Calculated properties

We ran PBEsol on a (11-20)-oriented surface of MgScCu<sub>2</sub>Ga<sub>2</sub> intermetallic (space group P-3m1) (4.2 Å thin film) and found that its density of states within about 0.2 eV of the Fermi level is 0.648 states/eV per atom.

When a (100)-oriented surface of ScTi<sub>2</sub>N<sub>2</sub> (scandium titanium nitride) (space group Immm) (9.3 Å thin film) is calculated with PBEsol, the density of states within about 0.2 eV of the Fermi level is 0.761 states/eV per atom.

We ran PBEsol on a (100)-oriented surface of Ru<sub>3</sub>Co<sub>3</sub>Ni<sub>2</sub>Al<sub>4</sub> intermetallic (space group P2/m) (12.1 Å thin film) and found that its density of states within about 0.2 eV of the Fermi level is 1.000 states/eV per atom, its spin polarisation near the Fermi level is -9.89 % and its largest spin moment on one atom is 0.993 μB.

When a (10-10)-oriented surface of ZrNiAuAl intermetallic (space group P-3m1) (14.7 Å thin film) is calculated with PBEsol, the density of states within about 0.2 eV of the Fermi level is 0.641 states/eV per atom.

We ran r2SCAN on a (10-10) film of MgIr2Sn2 (about 12 Å thick (on the ordered crystal's own axes)) and found that its density of states within about 0.2 eV of the Fermi level is 0.441 states/eV per atom.

We ran PBEsol on orthorhombic copper germanium selenide (010) (11.7 Å thin film) and found that its density of states within about 0.2 eV of the Fermi level is 0.132 states/eV per atom.

We ran HSE06 on a (110) film of Ca2PdAu (about 10 Å thick) and found that its density of states within about 0.2 eV of the Fermi level is 0.331 states/eV per atom.

When VCu<sub>2</sub> intermetallic (space group I4/mmm) is calculated with PBEsol, the density of states within about 0.2 eV of the Fermi level is 0.833 states/eV per atom, the mean Fermi velocity is 4.055 10⁵ m/s, the shear modulus (Hill average) is 62.06 GPa, the Young's modulus (Hill average) is 167.1 GPa, the elastic constant C11 is 270.4 GPa and the elastic constant C12 is 123.6 GPa.